Computed values

* diamond cubic Si in Fd-3m, (001) surface, 4.1 Å film, hydrogen-capped: HSE CBM depth below vacuum 3.08 eV
* Hf1 S3 Se1 Sn1 in Cm: PBE+D3(BJ) ΔH<sub>f</sub> -1.00 eV/atom
* ordered ZnSe<sub>0.6</sub>Te<sub>0.4</sub> in Imm2: PET-MAD-S 1.6 (machine-learned potential) V/N 24.9 Å^3/atom
* Hf1 O14 Sn1 Ti2 Y4 in C2/m: TPSS effective mass of electrons 1.64 mₑ